Computed values

We ran scalar-relativistic PBE0 on an isolated pair of neutral Lu and Re atoms (lowest electronic state found, relative to the separate atoms) (remark: not checked against measurements) and found that its interaction energy ΔE_int at 0.4 Å is 10119.3 eV, its interaction energy ΔE_int at 0.45 Å is 7052.7 eV, its interaction energy ΔE_int at 0.5 Å is 4960.7 eV, its interaction energy ΔE_int at 0.6 Å is 2519.8 eV, its interaction energy ΔE_int at 0.7 Å is 1346.9 eV and its interaction energy ΔE_int at 0.8 Å is 756.6 eV.